DFT results

Within LDA + Landauer transport, Co substituting for Al at the Σ5 (310)[001] symmetric tilt grain boundary in CsCl-type RuAl (3.55 solute atoms per nm²) (remark: the same calculation in r2SCAN missed its lab check on pure metals' clean boundaries; what a magnetic solute adds depends strongly on the functional; may not be converged) is found to have a specific resistance added to the clean boundary's of 0.070 fΩ m², a specific resistance of 2.29 fΩ m², a mean electron reflection probability of 75.1 % and a Landauer conductance per area of 0.3273 ×10¹⁵ S/m².